{"compound": "Gd3BiO3", "space_group": "C2/m", "method": "r2SCAN", "mean phonon frequency [cm-1]": 218, "Debye temperature of the mean phonon frequency [K]": 417, "widest phonon gap [cm-1]": 12, "zero point energy [meV/atom]": 40.5, "isochoric specific heat at 298 K [J/(g K)]": 0.213}
{"compound": "α-LiNH2", "method": "r2SCAN", "static dielectric constant": 6}
{"compound": "Bi14MoO24", "space_group": "P1", "method": "r2SCAN", "static dielectric constant": 26}
{"compound": "half-Heusler ZrCoSb", "space_group": "F-43m", "system": "temperature: 600 K", "method": "r2SCAN", "median free path (heat carriers) [nm]": 20, "median speed (heat carriers) [km/s]": 2.9, "median lifetime (heat carriers) [ps]": 6.9}
{"compound": "BaPr2Ti3O10", "space_group": "Cmcm", "method": "HSE06", "electronic permittivity": 4.55, "refractive index": 2.13, "birefringence": 0.075, "reflectance below the gap": 0.131, "electronic polarisability [Å³ per formula unit]": 27.4}
{"compound": "BiRhSe", "space_group": "P213", "method": "r2SCAN", "remark": "signs depend on the cell's orientation", "electrons' part of the Pockels coefficient (r41) [pm/V]": 1.18}
{"compound": "La2Ti3O9", "space_group": "P-1", "system": "electron carriers", "method": "HSE06+SOC", "Seebeck coefficient at 300 K (doping 1e+18 per cm³) [μV/K]": -667, "Seebeck coefficient at 300 K (doping 1e+19 per cm³) [μV/K]": -468, "Seebeck coefficient at 300 K (doping 1e+20 per cm³) [μV/K]": -270, "Seebeck coefficient at 300 K (doping 1e+21 per cm³) [μV/K]": -70}
{"compound": "Mg2Te2O7", "space_group": "Cm", "system": "at 600 K", "method": "r2SCAN", "frequency below which heat is carried in 100 nm grains (50%) [cm-1]": 66, "frequency below which heat is carried in 100 nm grains (90%) [cm-1]": 348}
{"compound": "SrGeSe2", "space_group": "Pmc21", "system": "at 300 K", "method": "r2SCAN+rVV10", "frequency below which heat is carried in 100 nm grains (50%) [cm-1]": 59, "frequency below which heat is carried in 100 nm grains (90%) [cm-1]": 134}
{"compound": "AgSbO(SeO3)2", "space_group": "Cmcm", "method": "r2SCAN+rVV10", "remark": "has imaginary modes", "most imaginary phonon frequency [cm-1]": -66, "highest phonon frequency [cm-1]": 879, "highest longitudinal phonon frequency at gamma [cm-1]": 879}
{"compound": "Cs4IrO4", "space_group": "C2/m", "method": "r2SCAN", "rms displacement along one axis at 0 K (Cs) [Å]": 0.046, "rms displacement along one axis at 0 K (Ir) [Å]": 0.034, "rms displacement along one axis at 0 K (O) [Å]": 0.070}
{"compound": "Li2TaO3", "space_group": "C2/m", "method": "HSE06+SOC", "undoped Seebeck coefficient with scattering by density of states (900 K) [μV/K]": 142}
{"compound": "NaLi3Si6", "space_group": "Pnma", "system": "mobile holes (h⁺)", "method": "r2SCAN+SOC", "remark": "The undoped crystal's own electrons and holes change the coefficient by 10 μV/K or more up to 10¹⁸ per cm³ at 300 K, up to 10¹⁹ at 600 K and up to 10²⁰ at 900 K, and the second set's often at heavier doping and lower temperature too. Those values hang on the gap, and on giving electrons and holes the same relaxation time. r2SCAN usually makes a gap too narrow. HSE06 gives these bands a gap of 0.47 eV", "Seebeck coefficient at 300 K (doping 1e+18 per cm³) [μV/K]": 409, "Seebeck coefficient at 300 K (doping 1e+19 per cm³) [μV/K]": 243, "Seebeck coefficient at 300 K (doping 1e+20 per cm³) [μV/K]": 82, "Seebeck coefficient at 300 K (doping 1e+21 per cm³) [μV/K]": 18}
{"compound": "LiVPO4", "space_group": "Cmcm", "system": "temperature: 600 K", "method": "r2SCAN+U", "median free path (heat carriers) [nm]": 16, "median speed (heat carriers) [km/s]": 3.9, "median lifetime (heat carriers) [ps]": 3.8}
{"compound": "CsVCl3", "space_group": "P63/mmc", "method": "r2SCAN+U+rVV10", "formation energy [eV per atom]": -2.0}
{"compound": "Mn2VO5", "space_group": "C2/c", "method": "r2SCAN+U and HSE06", "highest polar longitudinal frequency [cm-1]": 932}